First-principles data

HSE06-D3//r2SCAN+rVV10 predicts that ZrCl4 on amorphous Si2N2O with 1.7 NH2/nm², 3.4 OH/nm² and 3.4 NH/nm² (coverage 0.85 per nm², intact) (remark: not checked against measurements; one small patch, and a learned potential made the glass; the surface is metastable, as it has a lower form) has an energy of adsorption, negative when adsorption is favorable of -1.86 eV.

RPBE//rev-vdW-DF2 gives C2H4 adspecies on the Si termination of NiSi2(111) (remark: the same calculation in rev-vdW-DF2 missed its lab check) an Ead (negative = bound) of -0.57 eV and a formation energy (reference species: CH4(g), H2(g)) of 1.86 eV.

r2SCAN+rVV10//rev-vdW-DF2 gives Mo(110) with adsorbed SiH4 (remark: the same calculation in rev-vdW-DF2 missed its lab check; some starts fell apart, so it may be short-lived) an Ead (negative = bound) of -2.78 eV.

r2SCAN+rVV10 predicts that C2H6 on an otherwise clean Rh(111) surface (coverage 1.01 per nm², intact) (remark: this method missed its lab check) has an energy of adsorption, negative when adsorption is favorable of -0.40 eV.

r2SCAN+rVV10//rev-vdW-DF2 predicts that SiCl3OCH(CH3)2 adsorbed on Si/Ti-terminated Ti5Si3(0001) (remark: the same calculation in rev-vdW-DF2 missed its lab check; run without spin, with rev-vdW-DF2's change with spin added; the program warned about an electronic state; some starts fell apart, so it may be short-lived) has an Ead (negative = bound) of -2.54 eV and an E_f vs. CH4(g), H2O(g), SiH4(g), HCl(g) and H2(g) of -3.75 eV.

r2SCAN+rVV10 predicts that trimethyl(pyrrolidino)silane adsorbed on α-cristobalite SiO2(101) with 4.9 single silanols per nm² (coverage 0.61 per nm², intact) (remark: this method missed its lab check) has an energy of adsorption, negative when adsorption is favorable of -1.08 eV.

r2SCAN+rVV10 gives Mo(CO)6/m-ZrO2(-111) (clean surface) (coverage 0.75 per nm², intact) (remark: not checked against measurements) an energy of adsorption, negative when adsorption is favorable of -1.41 eV.

r2SCAN+rVV10//rev-vdW-DF2 gives TiCl3/C54-TiSi2(111) (Si-terminated) (remark: the same calculation in rev-vdW-DF2 missed its lab check) an Ead (negative = bound) of -1.80 eV and a reaction energy of formation from solid titanium, gaseous HCl and gaseous H2 of -4.83 eV.

RPBE-D3//r2SCAN+rVV10 predicts that In(acac)3 adsorbed on fluorinated bixbyite In2O3(111), with 10.1 F per nm² (coverage 0.56 per nm², intact) (remark: not checked against measurements; partly dissociated, with a bond stretched by over 18%; one of several forms of this termination) has an energy of adsorption, negative when adsorption is favorable of -1.34 eV.

RPA@PBEsol//r2SCAN+rVV10 gives GaMe3 adsorbed on Si0.5Ge0.5(100)-(2×1), with one H on each dimer atom (coverage 0.82 per nm², intact) (remark: not checked against measurements; one random arrangement of the alloy; at best metastable, as a reacted form is lower in r2SCAN+rVV10) an energy of adsorption, negative when adsorption is favorable of -0.38 eV.

RPBE//rev-vdW-DF2 gives adsorbed SiH3Cl on the silicon-terminated (210) surface of HfSi (indexed with b < c < a) (remark: the same calculation in rev-vdW-DF2 missed its lab check) an Ead (negative = bound) of -0.69 eV and a formation energy E_f with respect to gaseous SiH4, HCl and H2 of -1.37 eV.

RPBE-D3//r2SCAN+rVV10 gives AlMe3 adsorbed on bare zinc-blende ZnS(110) (coverage 0.82 per nm², intact) (remark: the same calculation in r2SCAN+rVV10 missed its lab check; counts from the monomer, though the vapour can be largely dimers) an energy of adsorption, negative when adsorption is favorable of -0.91 eV.

ωB97M-V//r2SCAN+rVV10 predicts that Ru(EtCp)2 adsorbed on β-Si3N4(0001) with 6.0 OH and 6.0 NH per nm² (coverage 0.67 per nm², intact) (remark: not checked against measurements; the surface is metastable, as it has a lower form) has an energy of adsorption, negative when adsorption is favorable of -0.92 eV.

r2SCAN+rVV10 gives octafluorocyclobutane adsorbed on bare α-Al2O3(0001) (coverage 0.73 per nm², intact) (remark: not checked against measurements) an energy of adsorption, negative when adsorption is favorable of -0.68 eV.

r2SCAN+rVV10 gives HCl adsorbed on bare TiN(111), ending in Ti (coverage 1.08 per nm², intact) (remark: this method missed its lab check; the slab's magnetism is unchecked; the slab's magnetism is probably much exaggerated; at best metastable, as a reacted form is lower in r2SCAN+rVV10) an energy of adsorption, negative when adsorption is favorable of -0.41 eV.

RPBE//rev-vdW-DF2 predicts that Ir(211) with adsorbed C2H4 (remark: the same calculation in rev-vdW-DF2 missed its lab check) has an Ead (negative = bound) of -1.32 eV and a formation energy (reference species: CH4(g), H2(g)) of 1.10 eV.